Computed values

Formula	Space group	Case	Theory	Result
NiAs-type TiS	-	(101̄0)-oriented surface, 11.3 Å slab	GGA-PBE	surface energy 1.03 J/m²
Mo3CP2	R32	Ta substituting for Mo, 8.33% Ta	vdW-DF	electronic DOS in a window of about ±0.4 eV centered on the Fermi energy 0.409 states/eV per atom
ZnHgSeTe	Pmm2	under +0.5% of biaxial strain in the (100) plane ({100} on the underlying tetragonal axes)	vdW-DF-cx	calculated occupied-unoccupied gap 0.000 eV
Pt2Mo-type VNi2	Immm	(001) surface, 18.8 Å film	PET-OMat-S (machine-learned potential)	surface energy 2.52 J/m²